{"compound": "a shorted capacitor of polar (Pca21) Hf0.5Zr0.5O2 (001) on Ti-ended TiN(111) and under Ta-ended TaN(111)", "system": "8 cation planes thick, ordered alloy, rock-salt TiN and rock-salt TaN strained to fit the film, abrupt single-domain model, polarization counted from cubic fluorite, polarized away from the top interface", "method": "r2SCAN+rVV10", "remark": "not checked against measurements; an electrode reconstructed; the film became distorted at an interface", "out-of-plane electric field in the film (negative if it opposes the polarization) [MV/cm]": -3.8}